Computed values

Pm-3m ZrIr3(110) on Fd-3m La2Zr2O7(110); r2SCAN+rVV10 with HSE06 band edges (remark: this method failed a lab check: a barrier's change between two metals on one substrate); electron barrier 1.99 eV; hole barrier 3.56 eV
Mo0.5W0.5Se2/SnS2 vdW heterojunction; r2SCAN+rVV10 with HSE06 band edges; electron barrier from the lower sheet into the upper 1.21 eV
ZrGe2 on GaP(001); r2SCAN with HSE06 band edges (remark: this method failed a lab check: a barrier's change between two contacts on one III–V crystal; this method failed a lab check: a barrier's change between two nitrides or other such compounds on Si or Ge); electron barrier 0.992 eV; hole barrier 1.24 eV
Fmmm Rb2P3(111) on Fd-3m Si(111); r2SCAN+rVV10; shortest distance across 2.32 Å
P212121 BaSiO3(001) on P-4m2 AlInAs2(100) [zincblende (110)]; r2SCAN+rVV10; work of separation 0.670 J/m²; shortest distance across 1.79 Å; interface dipole -2.12 eV
tetragonal BAsO4(100) on top of tetragonal Ba2HfS4(001); r2SCAN+rVV10; work of separation 0.411 J/m²; shortest distance across 2.30 Å; interface dipole 2.03 eV
cubic TiN(100) contact on tetragonal BaCu2O2(101), fit 2; r2SCAN+rVV10 with HSE06 band edges (remark: this method failed a lab check: a barrier's change between two metals on one substrate); electron barrier 0.254 eV; hole barrier 2.33 eV
trigonal La2O3(0001) on top of rhombohedral NaErS2(0001); r2SCAN+rVV10; work of separation 0.559 J/m²; shortest distance across 2.48 Å; interface dipole 1.18 eV
cubic LaTe(100) on top of rhombohedral MgCN2(01-12); r2SCAN+rVV10 (remark: this method failed a lab check: work of separation); work of separation 0.496 J/m²
interface of GaAsP (P content 56.25%) with AlAs grown on AlAs(001); HSE06+SOC; electron barrier from the first layer into the second -0.124 eV; hole barrier from the first layer into the second 0.445 eV; theoretical first layer's gap 1.67 eV; theoretical second layer's gap 1.99 eV
cubic CsPbBr3(100) on top of orthorhombic SrZrO3(010); r2SCAN+rVV10; work of separation 1.06 J/m²; shortest distance across 2.47 Å; interface dipole 1.18 eV
cubic FeCo(110) on top of cubic GaN(110); r2SCAN+rVV10; shortest distance across 1.92 Å; interface dipole 0.478 eV
BiClTe/MoSe2 vdW heterojunction; r2SCAN+rVV10 with HSE06 band edges; electron barrier from the lower sheet into the upper -0.601 eV
orthorhombic Pd3B(001) on top of orthorhombic NdRhO3(100); r2SCAN+rVV10; shortest distance across 1.35 Å; interface dipole 0.637 eV
perovskite PrScO3(100) on top of cubic ZnSe(110); r2SCAN+rVV10; work of separation 1.22 J/m²; shortest distance across 1.95 Å; interface dipole -1.10 eV
In0.1875Al0.0625Ga0.75As/GaAs0.875Sb0.125 on GaAs(001); HSE06+SOC; electron barrier from the first layer into the second 0.103 eV; hole barrier from the first layer into the second -0.168 eV; theoretical first layer's gap 1.12 eV; theoretical second layer's gap 1.06 eV